First-principles data

Within PBEsol ΔSCF on r2SCAN+rVV10 geometries, a surface O atom (bonded to H and Si, and to Mg of the adsorbate; level with the adsorbate-free surface's top heavy atom) beside the adsorbed product of the step O-H* + MgCp2 → O-Mg(C5H5)* + CpH on α-cristobalite SiO2(101) with 4.9 single silanols per nm² (coverage 0.61 per nm²) (remark: its lab check passed, but had no case like this; the product may have lower forms) is found to have an O 1s binding energy (referenced to the vacuum level of the adsorbate-free surface, calibrated to one measured line) of 539.59 eV and an O 1s core-level shift with respect to the substrate line of 1.65 eV.